aqueous cleavage of the Hf-N bond of Hf(NH2)3-NHHf(NH2)3 (a cluster model of a nitrogen-rich nitride of Hf) by HCl, 1 M pre-complexed etchant, +3 explicit H2O, new metal-ligand bond forms first by ωB97M-V/SMD//B3LYP-D4 (remark: this method missed its lab check; the vibrations don't confirm a saddle; includes the metal's uptake of water; the metal may hold too few waters; forms with a further bridge, which can be much lower, were left out) -> Gibbs free energy change at 25 °C from the separated reactants to transition state 1 (Hf-Cl bond-forming step) -414.2 kJ mol⁻¹
acid hydrolysis of the Si–O bond in the SiO2 cluster model SiF3-OSiF3 by aqueous H3O⁺, 1 M etchant, 3 more waters treated explicitly, associative channel by PBE0-D3(BJ)/SMD//B3LYP-D4 (remark: this method missed its lab check; the vibrations don't confirm a saddle; probably too high, as the hydronium must stay beside the bond) -> activation free energy ΔG‡ from the isolated reactants to TS1 at 25 °C (H transfer with formation of the Si-O bond) 55.2 kJ mol⁻¹
wet-etch step in which HCl(aq) cleaves the Ga-O bond of Ga(OH)2(H2O)-OIn(OH)2(H2O) (a cluster standing in for IGZO, ITO or another oxide of In, Ga, Zn or Sn), 1 M pre-complexed etchant, +3 explicit H2O, new metal-ligand bond forms first by PBE0-D3(BJ)/SMD//B3LYP-D4 (remark: this method missed its lab check; the vibrations don't confirm a saddle; includes the metal's uptake of water; the metal may hold too few waters; forms with a further bridge, which can be much lower, were left out) -> Gibbs free energy change at 25 °C from the separated reactants to transition state 1 (Ga-Cl bond-forming step) -54.4 kJ mol⁻¹
the aqueous cleavage of the Ge-H bond of GeH(SiH3)F-H (a cluster model of SiGe) by HF, 3 further explicit waters, etchant at 1 mol/L, associative path by ωB97M-V/C-PCM//B3LYP-D4 (remark: this method missed its lab check; in ωB97M-V/SMD it lies below a neighboring minimum, so is no barrier from that side) -> ΔG‡(TS1) relative to separated reactants (Ge–F formation + 2 H transfers, 25 °C) 46.7 kJ mol⁻¹
oxidation of the Ga–As bond in GaAs (modeled as the cluster Ga(OH)2(H2O)-AsH2) by H2O2 together with H3O⁺ in water, 1 mol dm⁻³ preassociated etchant, 3 further water molecules treated explicitly, oxidation in more than one elementary step by ωB97M-V/SMD//B3LYP-D4 (remark: this method missed its lab check; probably too high, as this functional overestimates saddles with a long O-O bond; includes the metal's uptake of water; the metal may hold too few waters) -> Gibbs energy of the first transition state relative to the separated reactants (As-O forms, O-O breaks and H transfer, 25 °C) 86.1 kJ/mol
reaction of H2O2 with Si(OH)2F–OSiH3 (model compound for SiO2) in water that cleaves the Si–O linkage but not the reagent's O–O bond, 1 M etchant, 3 more waters treated explicitly, associative channel by LC-ωPBE-D3(BJ)/SMD//B3LYP-D4 (remark: this method missed its lab check; in ωB97M-V/SMD it lies below a neighboring minimum, so is no barrier from that side) -> activation free energy ΔG‡ from the isolated reactants to TS1 at 25 °C (H transfer with formation of the Si-O bond) 47.8 kJ mol⁻¹
aqueous oxidation of the Si-Si bond of SiHF-Si on an edge of a ten-atom cage cut from silicon and capped with H, as on a (100) face (a cluster model of silicon) by peracetic acid, reactants plus 3 explicit H2O, etchant conc. 1 M, multistep oxidative route by ωB97M-V/C-PCM//B3LYP-D4 (remark: this method missed its lab check; in ωB97M-V/SMD it lies below a neighboring minimum, so is no barrier from that side) -> activation free energy ΔG‡ from the isolated reactants to TS1 at 25 °C (H transfer with formation of the Si-O bond) 43.7 kJ mol⁻¹
Si–C bond cleavage by aqueous F⁻ in the low-k organosilicate cluster model SiF3-CH3, no further explicit waters, etchant at 1 mol/L, associative path by ωB97M-V/C-PCM//B3LYP-D4 (remark: this method missed its lab check; no saddle was found, so a constrained structure stands in for it; in ωB97M-V/SMD it lies below a neighboring minimum, so is no barrier from that side; with so few waters the separated reactants lie too high, so the etchant seems too reactive) -> Gibbs free energy change at 25 °C from the separated reactants to transition state 1 (Si-F bond-forming step) 15.5 kJ mol⁻¹
aqueous cleavage of the Sn-O bond of Sn(OH)3-OIn(OH)2(H2O) (a cluster model of an oxide of In, Ga, Zn or Sn, such as IGZO or ITO) by oxalic acid, with 3 extra explicit water molecules and 1 M etchant, route where the new group first attaches to the metal by r²SCAN-D4/SMD//B3LYP-D4 (remark: this method missed its lab check; the vibrations don't confirm a saddle; includes the metal's uptake of water; the metal may hold too few waters; forms with a further bridge, which can be much lower, were left out) -> Gibbs free energy change at 25 °C from the separated reactants to transition state 1 (Sn-O bond-forming step) -20.5 kJ mol⁻¹
aqueous cleavage of the Si-C bond of Si(OH)3-CH2OH (a cluster model of a low-k film, as made or after a plasma) by water, associative route in pure H₂O, 3 explicit waters in addition to the reactants by ωB97M-V/SMD//B3LYP-D4 (remark: this method missed its lab check; in ωB97M-V/SMD it lies below a neighboring minimum, so is no barrier from that side) -> ΔG‡(TS1) relative to separated reactants (Si–O formation + 2 H transfers, 25 °C) 84.3 kJ mol⁻¹
the aqueous cleavage of the Si-O bond of SiH3-OSiH3 (a cluster model of hydrogen silsesquioxane) by OH⁻, 3 further explicit waters, etchant at 1 mol/L, associative path by ωB97M-V/C-PCM//B3LYP-D4 (remark: this method missed its lab check; in ωB97M-V/SMD it lies below a neighboring minimum, so is no barrier from that side) -> activation free energy ΔG‡ from the isolated reactants to TS1 at 25 °C (H transfer with formation of the Si-O bond) 30.6 kJ mol⁻¹
aqueous H2O2 oxidation of the Si–H bond in the SiGe model cluster SiH2(GeH3)–H, reactants plus 3 explicit H2O, etchant conc. 1 M, multistep oxidative route by PBE0-D3(BJ)/SMD//B3LYP-D4 (remark: this method missed its lab check; in ωB97M-V/SMD it lies below a neighboring minimum, so is no barrier from that side) -> ΔG‡(TS1) relative to separated reactants (Si–O formation + 2 H transfers, 25 °C) 93.7 kJ mol⁻¹